Computed values

bare Cu(100), surface Cu atom (bonded to H and 8 Cu; level with the adsorbate-free surface's top heavy atom; one of 4 alike) beside the adsorbed product of the step NH3 → NH2* + H* (NH3 dissociates at a bond to H), coverage 0.99 per nm²
functional: PBEsol ΔSCF on r2SCAN+rVV10 geometries
remark: the product may have lower forms
Cu 2p3/2 BE (vs. EF, one-point calibration to experiment): 932.61 eV
copper 2p3/2 core-electron binding energy shift (ΔCEBE) from the same level in the substrate: -0.20 eV